Formula	System	Method	Remark	Position of the band's lowest-lying mode in the harmonic approximation [1/cm]	Highest harmonic normal-mode frequency within the band [1/cm]	Harmonic IR band position for out-of-plane polarization [1/cm]	Harmonic wavenumber ν̃ probed by an in-plane electric field [1/cm]
hydroxylated α-Al2O3(0001) surface with 15.3 bridging OH groups per nm²	band of the O-C stretch of CH3 bonded to O (the lower in wavenumber of 2 such; 2 modes per cell) at the reacting site after the step O-H* + Hf(OMe)4 → O-Hf(OMe)3* + MeOH, A_cell = 1.4 nm²	r2SCAN+rVV10	such values missed their lab check in r2SCAN+rVV10; the product may have lower forms	1103	1122	1122	1107